DFT results

(11-20) Sr2Ag2PBi surface (space group P3m1, trigonal), d_slab = 6.9 Å by HISS -> E_vac − E_VBM 4.33 eV
HfSn2Se6, sheet by GAM -> E_vac − E_VBM 6.12 eV
(100) InGa2AlO6 surface (space group C2/c, monoclinic), d_slab = 9.3 Å by vdW-DF2 -> E_vac − E_VBM 7.55 eV
(001) SrMgSn surface (space group Pnma, orthorhombic), d_slab = 17.5 Å by HSE -> E_vac − E_VBM 2.41 eV